scheelite-type CaZnF4 | r2SCAN | bulk modulus: 78 GPa
Ca3SnO(20-25) surface (R-3m, rhombohedral) | r2SCAN (remark: may be polar) | specific surface energy: 1.0 J/m²
PbTaO2N (P31, trigonal) | DD-r²SCANH with spin-orbit coupling | energy by which the lowest direct gap exceeds the band gap with the DD-r2SCANH functional: 0.14 eV
ZrAl2Si (I-4m2) | r2SCAN | E_form: -0.5 eV atom⁻¹
Ti2MnCo3 (R-3m) | r2SCAN | volume: 13 A^3/atom
W4Ni6Pd5 (Immm), (001) surface, no spin | r2SCAN | workfunction: 4.6 eV
W7Sb8Se14 (P3, trigonal) | HSE06 | calculated energy gap: 0.9 eV
Ti2NF2 MXene | r2SCAN | E_form: -2.7 eV atom⁻¹
Nb2Al (P42/mnm, tetragonal) | r2SCAN | E_form: -0.3 eV atom⁻¹
NaSr3Be3(BO3)3F4(11-23) surface (R3m, rhombohedral) | r2SCAN (remark: may be polar) | specific surface energy: 1.0 J/m²
LuNi (Pm-3m) | r2SCAN | E_form: -0.4 eV atom⁻¹; vs experiment: LuNi (phase not stated): formation enthalpy = -95 kJ/mol (298 K, high temperature calorimetry)
InS (indium monosulfide) (Cm, monoclinic) | r²SCAN+rVV10 | magnetization M: 0.0 Bohr magnetons per atom
Tm6Ni16Zn7 (Fm-3m) | a learned potential, on a structure that the potential relaxed and DFT didn't | MLIP-relaxed volume (no DFT relaxation): 14.37 A^3/atom | energy of formation ΔEf from a machine-learned interatomic potential at the geometry optimized with that potential rather than DFT: -0.420 eV atom⁻¹ | MLP-predicted formation energy with respect to competing phases for a structure relaxed by the MLP only, without DFT: 7 meV atom⁻¹
Mg3Os2O8 (C2/m, monoclinic) | r2SCAN | calculated Eg^dir: 1.14 eV
Sr2GeSe2S2 (Ama2, orthorhombic) | r²SCAN+rVV10 | density ρ: 4.17 g cm⁻³ | energy above the convex hull of competing phases: -20 meV atom⁻¹ | cohesive energy: 4.38 eV atom⁻¹
SnSO4 (stannous sulfate) (Pnma, orthorhombic) | GW (G₀W₀@r²SCAN) | calculated energy gap: 6.9 eV
Cu6Zn7Al4Se16(-111) surface (P1, triclinic) | r2SCAN | specific surface energy: 0.5 J/m²
CaTh3CN3 (Pm-3m, cubic) | HSEsol | E_form: -1.3 eV atom⁻¹
Zn24Se6S17 (Pm) | r2SCAN | volume: 20 A^3/atom
Hf7N (P63/mmc, hexagonal) | PBEsol | bulk modulus: 130 GPa
Cd2PCl (Pna21, orthorhombic) | r²SCAN+rVV10 | rigidity modulus: 9 GPa | Young's modulus: 24 GPa
AlHfF7(110) surface (Pnma, orthorhombic) | r2SCAN | specific surface energy: 0.7 J/m²
HfO2 (hafnium oxide) (R-3, rhombohedral), interstitial He atom | r2SCAN (remark: in a cell of 18 atoms) | binding energy Eb of one inserted He atom: -0.43 eV | V(host + one He atom) − V(host): 4.0 Å³
Cu7Ag (Pmmm, orthorhombic) | r2SCAN | E_form: 0.1 eV atom⁻¹
SrSn2Bi(0001) surface (R-3m, rhombohedral) | r²SCAN+rVV10 | workfunction: 3.8 eV
Cu3O2(11-20) surface (R-3m, rhombohedral) | r2SCAN | r²SCAN ΔE_ads(H): -0.72 eV
AlZr4N3 (P63/mmc, hexagonal) | r2SCAN | magnetization M: 0.0 Bohr magnetons per atom
Pb2YNbO6 (C2/c) | r2SCAN | E_form: -2.5 eV atom⁻¹
Na7O3(OH) (R3m), (01-12) surface | r2SCAN (remark: may be polar) | specific surface energy: 0.7 J/m²
Zr6GeSi (Amm2, orthorhombic) | r2SCAN | bulk modulus: 111 GPa
Li2CN2 (lithium cyanamide) (I4/mmm, tetragonal) | HSE06 | calculated Eg^dir: 4.89 eV
In2P3N7 (P-421m) | r2SCAN | rigidity modulus: 86 GPa | Young's modulus: 226 GPa